{"compound": "SrAu2SiSe4", "space_group": "No. 23", "method": "r²SCAN+rVV10", "average net Bader charge per Sr atom [e]": 1.58, "average net Bader charge per Au atom [e]": -0.04, "average net Bader charge per Si atom [e]": 2.13, "average net Bader charge per Se atom [e]": -0.91}
{"compound": "Ba4Th3PuN8", "space_group": "No. 166", "method": "DFT (r2SCAN)", "average net Bader charge per Ba atom [e]": 1.33, "average net Bader charge per Th atom [e]": 2.35, "average net Bader charge per Pu atom [e]": 2.04, "average net Bader charge per N atom [e]": -1.80}
{"compound": "Cu2AsS3", "space_group": "Cc", "method": "DFT (r2SCAN)", "average net Bader charge per Cu atom [e]": 0.60, "average net Bader charge per As atom [e]": 0.87, "average net Bader charge per S atom [e]": -0.69}
{"compound": "Ca3Ag4Ga4", "space_group": "No. 71", "method": "DFT (r2SCAN)", "average net Bader charge per Ca atom [e]": 1.39, "average net Bader charge per Ag atom [e]": -0.65, "average net Bader charge per Ga atom [e]": -0.40}
{"compound": "Mn2SnTe4", "space_group": "No. 62", "method": "r²SCAN+rVV10", "average net Bader charge per Mn atom [e]": 1.02, "average net Bader charge per Sn atom [e]": 0.80, "average net Bader charge per Te atom [e]": -0.71}
{"compound": "C6H11NO2", "space_group": "No. 14", "method": "r²SCAN+rVV10", "average net Bader charge per C atom [e]": 0.41, "average net Bader charge per H atom [e]": 0.12, "average net Bader charge per O atom [e]": -1.24, "average net Bader charge per N atom [e]": -1.33}
{"compound": "TiMnAl2", "space_group": "Cmcm", "method": "DFT (r2SCAN)", "average net Bader charge per Ti atom [e]": 1.22, "average net Bader charge per Mn atom [e]": -1.93, "average net Bader charge per Al atom [e]": 0.36}
{"compound": "Sr4Zr4O11", "space_group": "No. 1", "method": "DFT (r2SCAN)", "average net Bader charge per Sr atom [e]": 1.57, "average net Bader charge per Zr atom [e]": 2.34, "average net Bader charge per O atom [e]": -1.42}
{"compound": "MgPt2Cu", "space_group": "Cmmm", "method": "DFT (r2SCAN)", "average net Bader charge per Mg atom [e]": 1.63, "average net Bader charge per Pt atom [e]": -0.97, "average net Bader charge per Cu atom [e]": 0.32}
{"compound": "Ag2MnSnCl6", "space_group": "No. 148", "method": "r²SCAN+U+rVV10", "average net Bader charge per Ag atom [e]": 0.61, "average net Bader charge per Mn atom [e]": 1.46, "average net Bader charge per Sn atom [e]": 1.36, "average net Bader charge per Cl atom [e]": -0.68}
{"compound": "VPd2Au2", "space_group": "No. 139", "method": "DFT (r2SCAN)", "average net Bader charge per V atom [e]": 1.09, "average net Bader charge per Pd atom [e]": -0.47, "average net Bader charge per Au atom [e]": -0.07}
{"compound": "C11H9ClN4OS2", "space_group": "P-1", "method": "r²SCAN+rVV10", "average net Bader charge per C atom [e]": 0.26, "average net Bader charge per H atom [e]": 0.15, "average net Bader charge per O atom [e]": -1.24, "average net Bader charge per N atom [e]": -0.80, "average net Bader charge per S atom [e]": 0.28, "average net Bader charge per Cl atom [e]": -0.26}
{"compound": "Rb3ZnMn2F9", "space_group": "No. 164", "method": "r²SCAN+U", "average net Bader charge per Rb atom [e]": 0.90, "average net Bader charge per Zn atom [e]": 1.51, "average net Bader charge per Mn atom [e]": 1.64, "average net Bader charge per F atom [e]": -0.83}
{"compound": "MgZr2Sn", "space_group": "No. 123", "method": "DFT (r2SCAN)", "average net Bader charge per Zr atom [e]": 0.33, "average net Bader charge per Sn atom [e]": -1.99}
{"compound": "CoGeAs", "space_group": "P21/c", "method": "DFT (r2SCAN)", "average net Bader charge per Co atom [e]": -0.01, "average net Bader charge per Ge atom [e]": 0.27, "average net Bader charge per As atom [e]": -0.26}
{"compound": "SrBi5", "space_group": "No. 65", "method": "r²SCAN+rVV10", "average net Bader charge per Sr atom [e]": 1.33, "average net Bader charge per Bi atom [e]": -0.27}